Calculated properties

- rhombohedral Hf3 N8 Sn3 (R-3m), (11-20) in-plane biaxial strain of -2%: DFT (PBEsol) (remark: doubtful: the gap is so narrow that the bands may be inverted) hole mass (harmonic mean over directions) 0.335 m_e
- monoclinic Ni5 Pd3 (P2/m): MACE-MPA-0 (machine-learned potential) (remark: without LO-TO splitting) highest zone-center phonon frequency 262 cm⁻¹
- cubic Si3 V1 (Pm-3n): SevenNet-l3i5 (machine-learned potential) volume 13.8 Å³ per atom
- trigonal S1 Se3 Ta1 W1 (P3m1): rev-vdW-DF2 volume 20.7 Å³ per atom
- trigonal Al1 N3 Sc1 Y1 (P3m1): DFT (PBEsol) elastic constant C33 428.9 GPa, elastic constant C44 124.9 GPa
- orthorhombic In1 K2 O2 Se2 Tl1 (Pmm2), shear strain of +2.4% between the [100] and [001] directions: rev-vdW-DF2 density of states within about 0.4 eV of the Fermi level 0.214 states/eV per atom
- AgAlO2 (Pna21), +1.2% biaxial strain in the (010) plane: MACE-MPA-0 (machine-learned potential) energy relative to the unstrained cell 1.403 meV/atom, mean in-plane stress, positive in tension 1.425 GPa
- trigonal C2 Ge1 Mo1 (P3m1), +3% strain applied along the [0001] axis: DFT (PBEsol) density of states within about 0.2 eV of the Fermi level 0.432 states/eV per atom, energy relative to the unstrained cell 11.41 meV/atom, uniaxial stress, positive in tension 9.964 GPa
- orthorhombic K1 Li1 O6 Ta2 (Cmmm): DFT (r2SCAN) mean electron effective mass 0.42 electron masses
- trigonal Al2 As1 Ga1 Sb2 (P3m1), (10-10) in-plane biaxial strain of +1%: DFT (PBE) lowest optical phonon at the zone centre (negative if imaginary) 45.25 cm⁻¹
- orthorhombic Ge1 Pb1 S1 Se1 (Amm2): DFT-LDA formation energy -0.32 eV per atom
- monoclinic Au1 Cu1 O2 Tl2 (C2/m): DFT (r2SCAN) volume 21.9 Å³ per atom